When TaMn2Ge (P4/mmm) is calculated with DFT-PBEsol, the near-Fermi-level density of states (DOS, window half-width ≈ 0.4 eV) is 0.815 states/eV per atom and the largest atomic spin magnetic moment is 0.551 Bohr magnetons.
When Pd9Sn2Pb (P-3m1) is calculated with DFT-r2SCAN, the near-Fermi-level density of states (DOS, window half-width ≈ 0.4 eV) is 0.455 states/eV per atom and the energy of mixing ΔE_mix (reference states: Pd3Sn and Pd3Pb, both in space group Pm-3m) is 2.393 meV atom⁻¹.